{"formula": "YNi2Al", "sg": "R-3m", "xc": "r2SCAN", "Bader partial charge averaged over Y sites [e]": 1.66, "Bader partial charge averaged over Ni sites [e]": -1.59, "Bader partial charge averaged over Al sites [e]": 1.52}
{"formula": "CsCaTaS4", "sg": "P2_1/m", "xc": "r²SCAN+rVV10", "Bader partial charge averaged over Cs sites [e]": 0.84, "Bader partial charge averaged over Ca sites [e]": 1.55, "Bader partial charge averaged over Ta sites [e]": 2.04, "Bader partial charge averaged over S sites [e]": -1.11}
{"formula": "Na2Hf2ZrS6", "sg": "C2/m", "xc": "r2SCAN", "Bader partial charge averaged over Na sites [e]": 0.87, "Bader partial charge averaged over Hf sites [e]": 2.10, "Bader partial charge averaged over Zr sites [e]": 2.00, "Bader partial charge averaged over S sites [e]": -1.32}
{"formula": "La4Pt2Cu5", "sg": "P2/m", "xc": "r2SCAN", "Bader partial charge averaged over La sites [e]": 1.46, "Bader partial charge averaged over Pt sites [e]": -1.31, "Bader partial charge averaged over Cu sites [e]": -0.64}
{"formula": "K2AgAuO4", "sg": "Amm2", "xc": "r2SCAN", "Bader partial charge averaged over K sites [e]": 0.86, "Bader partial charge averaged over Ag sites [e]": 1.11, "Bader partial charge averaged over Au sites [e]": 1.07, "Bader partial charge averaged over O sites [e]": -0.98}
{"formula": "Li2Cr3WO8", "sg": "Cc", "xc": "r²SCAN+U", "Bader partial charge averaged over Li sites [e]": 0.89, "Bader partial charge averaged over Cr sites [e]": 1.85, "Bader partial charge averaged over W sites [e]": 2.90, "Bader partial charge averaged over O sites [e]": -1.28}
{"formula": "Pd6Cu5Sb", "sg": "Cmmm", "xc": "r2SCAN", "Bader partial charge averaged over Pd sites [e]": -0.30, "Bader partial charge averaged over Cu sites [e]": 0.23, "Bader partial charge averaged over Sb sites [e]": 0.66}
{"formula": "ordered LaGa0.125Al0.875O3", "sg": "Pm-3m", "xc": "r2SCAN", "Bader partial charge averaged over La sites [e]": 2.16, "Bader partial charge averaged over Ga sites [e]": 2.04, "Bader partial charge averaged over Al sites [e]": 2.60, "Bader partial charge averaged over O sites [e]": -1.56}
{"formula": "TaVW2", "sg": "Fm-3m", "xc": "r2SCAN", "Bader partial charge averaged over Ta sites [e]": 0.53, "Bader partial charge averaged over V sites [e]": 0.85, "Bader partial charge averaged over W sites [e]": -0.69}
{"formula": "Sr2MgZn2", "sg": "Immm", "xc": "r2SCAN", "Bader partial charge averaged over Sr sites [e]": 1.24, "Bader partial charge averaged over Mg sites [e]": 0.53, "Bader partial charge averaged over Zn sites [e]": -1.50}
{"formula": "C6H6ClNO2", "sg": "P2_1/c", "xc": "r²SCAN+rVV10", "Bader partial charge averaged over C sites [e]": 0.51, "Bader partial charge averaged over H sites [e]": 0.15, "Bader partial charge averaged over O sites [e]": -1.19, "Bader partial charge averaged over N sites [e]": -1.36, "Bader partial charge averaged over Cl sites [e]": -0.25}
{"formula": "RbAuZrS3", "sg": "P2_1/m", "xc": "r²SCAN+rVV10", "Bader partial charge averaged over Rb sites [e]": 0.83, "Bader partial charge averaged over Au sites [e]": 0.05, "Bader partial charge averaged over Zr sites [e]": 2.19, "Bader partial charge averaged over S sites [e]": -1.02}